Computed values

DFT-PBEsol gives NaAg₃HfSe₄ in P-43m, no. 215 an elastic tensor component C44 of 7.24 GPa and a polycrystalline longitudinal elastic wave velocity vl of 2.922 km/s.

DFT-PBEsol gives CuZn2Ga in P63/mmc a lowest zone-center optical phonon frequency (negative if imaginary) of 42.19 cm-1.

HSE12s predicts that Ta₂Ti₂CN in Imm2, no. 44 has a computed band gap of 0.00 eV.

DFT-PBEsol gives ordered Cs₀.₂₅Rb₀.₂₅Li₀.₅Br₀.₇₅Cl₀.₂₅ in Amm2, no. 38 (remark: doubtful) a direction-averaged hole mass mh (harmonic mean) of 1.230 mₑ.

DFT-PBEsol predicts that Ba₂WO₅ in C2/c, no. 15 has a bulk elastic modulus of 89 GPa.

PET-OMAD-S (machine-learned potential) gives Ca₄SnPbTe₆ in C2/m, no. 12 a S-wave velocity of the polycrystalline material of 2.073 km/s and a Debye temperature from elastic constants of 216.3 K.

DFT-r2SCAN predicts that ordered In₀.₂Al₀.₈P in Imm2, no. 44 (+2.25% shear strain between [100] and [001]) (remark: without LO-TO splitting) has an ω_max(Γ) of 452 cm-1.

DFT-r2SCAN predicts that Co₂Pt in P-3m1, no. 164 (remark: doubtful: the result may have an error that comes from the set-up or the analysis) has a highest phonon frequency at q = 0 for the cell used in the calculation of 291.3 cm-1.